When an O atom (bonded to N, and to Si of the surface) of intact adsorbed N2O on pristine β-Si₃N₄(0001) (at a coverage of 0.67/nm²) is calculated with PBEsol ΔSCF on r2SCAN+rVV10 geometries (remark: its lab check passed, but had no case like this; the surface is metastable, as it has a lower form; less sure, as electrons probably drifted into a level that the hole pulls down), the BE(O 1s) relative to E_vac of the surface prior to adsorption (single-line experimental calibration) is 538.81 eV.
When the O atom (of those within 4 Å) whose 1s level changes most at an O vacancy (charge 0) in amorphous In-Ga-Zn oxide (In:Ga:Zn = 4:1:1) is calculated with LAK with a full core hole on r2SCAN geometries (remark: such values missed their lab check; a learned potential made the glass; some sites may ionize in a larger cell; some sites aren't minima in HSE06; some sites include a lasting rearrangement of the glass), the 1σ of the O K-edge XANES centroid (N = 25 sites) is 0.27 eV, the O K-edge XAS centroid (528–548 eV, 1 eV broadening, calibrated to the measured ZnO peak), averaged over the 4 sites bonded to 2 In and 1 Ga is 538.38 eV, the O K-edge XAS centroid (528–548 eV, 1 eV broadening, calibrated to the measured ZnO peak), averaged over the 3 sites bonded to 2 In and 1 Zn is 538.35 eV, the E_centroid (O K-edge XAS, 528–548 eV, 1 eV broadening, calibrated to expt. ZnO peak, avg. of the 3 sites bonded to 3 In) is 538.27 eV, the O K-edge XAS centroid (528–548 eV, 1 eV broadening, calibrated to the measured ZnO peak), averaged over the 3 sites bonded to 3 In and 1 Zn is 538.31 eV and the E_centroid (O K-edge XAS, 528–548 eV, 1 eV broadening, calibrated to expt. ZnO peak, avg. of the 6 sites bonded to 4 In) is 538.09 eV.
We ran DD-PBE0 on HSE06 geometries on a complex of antisite B on the N sublattice and Al substituting for B (B_N–Al_B) in h-BN (at the measured lattice, charge +1, spin 1/2, about Cs symmetry, nucleus: N with 3 B at 1.45 to 1.47 Å, 2.41 Å from the atom with the most spin, mean of 2 alike) and found that its ¹⁴N isotropic hyperfine coupling constant is 2.05 MHz, its axial part b of the ¹⁴N hyperfine interaction (A∥ = a_iso + 2b) is 1.78 MHz, its CQ(¹⁴N) is -0.41 MHz and its N↑ − N↓ in the atom's Voronoi cell is 0.029 electrons.
When the aqueous conversion of [Sc(C2O4)2(H2O)3]⁻ (pentagonal bipyramidal, singlet, ligand bound by 4 carboxyl O) to [Sc(C2O4)2(H2O)2]⁻ (octahedral, singlet, ligand bound by 4 carboxyl O) (balanced by liquid water; ligand, in any protonation state: oxalate) is calculated with ωB97M-V/SMD//B3LYP-D4 with no outer waters (remark: not checked against measurements), the ΔG° at 25 °C is 2.9 kJ mol⁻¹.
When the etch step (*Ge)SiH2Cl + H2O(g) → *GeH + SiH2Cl(OH)(g) (H2O breaking the last Si-Ge back bond) on Ge(111) surface with each topmost Ge atom bonded to one H atom (1.25 nm² surface cell) is calculated with transition-state theory on RPBE//r2SCAN+rVV10 (remark: r2SCAN+rVV10 missed its lab check on barriers), the decadic logarithm of the barrier-crossing frequency per vacant site in s⁻¹ from the gas at 1 Torr and 25 °C is -19.3, the decadic logarithm of the barrier-crossing frequency per vacant site in s⁻¹ from the gas at 1 Torr and 250 °C is -10.4 and the decadic logarithm of the barrier-crossing frequency per vacant site in s⁻¹ from the gas at 1 Torr and 600 °C is -5.6.
When the etch step CH3Cl(g) → CH3 (on 1 O) + Cl (on 2 Zr) (CH3Cl breaking its C-Cl bond) on uncovered monoclinic ZrO₂ (001) (1.07 nm² surface cell) is calculated with transition-state theory on r2SCAN+rVV10 (remark: not checked against measurements; the surface is metastable, as it has a lower form), the common logarithm of the reaction frequency per free site in s⁻¹ at 250 °C, gas supplied at 1 Torr is -7.0, the common logarithm of the reaction frequency per free site in s⁻¹ at 600 °C, gas supplied at 1 Torr is -3.2, the log10 of the rate coefficient in s⁻¹ for crossing the activation barrier from the adsorbed state, 25 °C is -16.6, the log10 of the rate coefficient in s⁻¹ for crossing the activation barrier from the adsorbed state, 250 °C is -4.0 and the log10 of the rate coefficient in s⁻¹ for crossing the activation barrier from the adsorbed state, 600 °C is 2.7.
We ran r2SCAN on Pd (Fm3̄m) (stretched along [100], otherwise unconstrained) (remark: not checked against measurements; a lower, probably false magnetic state was set aside; approximate; only a few wavevectors were tested) and found that its Cauchy stress at the first lattice instability (elastic type) is 5.19 GPa and its relative elongation ΔL/L0 at the first loss of stability is 7.0 %.
When adsorbed SiHCl₃ → adsorbed SiHCl₂ + adsorbed Cl on Co/Si-terminated CoSi(100) bearing 0.6 iPr-dad ligands per nm² (1.56 nm² cell, iPr-dad: 1,4-diisopropyl-1,4-diazabutadiene) is calculated with rev-vdW-DF2 (remark: this method missed its lab check on clean surfaces' barriers; the clean surface's value is doubtful; the clean surface's cell may differ in width), the change in transition-state energy from the clean surface, with both energies relative to the gas is -0.27 eV.
When a Si atom (bonded to 3 C at 1.87 to 1.93 Å and 1 Si at 2.51 Å; 1.9 Å from the defect's centre; 5.4 Å into the 4H-SiC from the interface) at a C vacancy (charge -2; 5.6 Å into the 4H-SiC from the interface) in a stack of SiO₂ on (11̄00)-oriented SiC (4H polytype) is calculated with HSE06 ΔSCF (remark: atoms' shifts narrowly missed their lab check; one small model of the interface; the frozen core made Si's shifts 12% too large in test molecules), the Si 2p CLS vs. the same atom with the defect absent is -1.92 eV.
When Tc on Si's site in alpha-quartz SiO2 (P3221) (charge 0, spin 1/2, about C2 symmetry, nucleus: Si with 4 O at 1.60 to 1.62 Å, 3.16 Å from the atom with the most spin, mean of 2 alike) is calculated with HSE06 (remark: the ground state is unsure; the isotropic part lacks core polarization), the eigenvalue of A(²⁹Si) closest to zero is 0.01 MHz, the ²⁹Si hyperfine parameter A2 (principal values ordered by magnitude) is -0.67 MHz and the largest-magnitude principal value of the ²⁹Si hyperfine tensor is -2.45 MHz.
We ran rev-vdW-DF2 on CH₃CH₂I* → CH₃CHI* + H* on acac-precovered Mo(110) (2.3 acac/nm²) (1.75 nm² cell, acac: acetylacetonate) (remark: not checked against measurements; an adsorbed state may be short-lived; the layer has a lower arrangement that the search missed) and found that its reaction energy E_rxn, non-interacting separate adsorbates is 0.06 eV.
When an F atom (bonded to Cl, and to Ti of the surface; one of 2 alike) of intact adsorbed ClF3 on bare anatase TiO2(101) (coverage 0.86 per nm²) is calculated with PBEsol ΔSCF on r2SCAN+rVV10 geometries (remark: its lab check passed, but had no case like this; at best metastable, as a reacted form is lower; less sure, as electrons probably drifted into a level that the hole pulls down), the BE(F 1s) relative to E_vac of the surface prior to adsorption (single-line experimental calibration) is 690.48 eV.
We ran r2SCAN with a full core hole on an O atom (neighbours Ga at 1.95 Å (which has 4 O), Zn at 1.98 Å (4 O), In at 2.14 Å (5 O), In at 2.27 Å (6 O)) in amorphous 5:1:6 indium-gallium-zinc oxide (defect-free, melt-quenched sample 6, broadened by 1 eV, energy scale aligned to the experimental peak of ZnO) (remark: such values missed their lab check; a learned potential made the glass) and found that its oxygen K-edge XAS onset (0.25 Mb cross-section threshold) is 532.31 eV, its spectral centroid Ec of the oxygen K-edge absorption in the range 528 to 548 eV is 538.36 eV, its oxygen K-edge absorption peak energy (1st of 4 peaks) is 534.2 eV, its position of the 2nd of 4 oxygen K-edge absorption peaks is 536.8 eV, its position of the 3rd of 4 oxygen K-edge X-ray absorption peaks is 538.6 eV and its O K-edge XANES peak energy (peak 4 of 4) is 543.1 eV.
We ran rev-vdW-DF2 on SiF₃I* → SiF₂I* + F* on Co/Si-terminated CoSi₂(110) (remark: not checked against measurements) and found that its reaction energy E_rxn, non-interacting separate adsorbates is -0.86 eV.
We ran HSE06 on r2SCAN geometries on an O atom (bonded to 3 In and 1 Ga; 2.75 Å from the defect) at an O vacancy holding two H (charge +2; as one H on metal and a hydroxyl; the missing O was bonded to 2 Ga; nearest metals Ga at 1.8 Å, Ga at 2.0 Å, Ga at 2.7 Å, In at 3.3 Å and In at 3.5 Å) in amorphous In-Ga oxide (In:Ga = 1:2) (remark: such values missed their lab check; a learned potential made the glass) and found that its NQCC C_Q for ¹⁷O is 3.56 MHz.
We ran HSE06 on K substituting for Hf (K_Hf) in HfZrO₄ (Cmmm) (atoms exchanged with reservoirs of the pure elements) (remark: a hybrid suits this metal reservoir poorly; not checked against measurements) and found that its E_form (EF at midgap) is 8.78 eV, its most stable charge state with the Fermi level at midgap is -3 e and its formation energy in the -3 charge state with the Fermi level at the valence band maximum is 16.81 eV.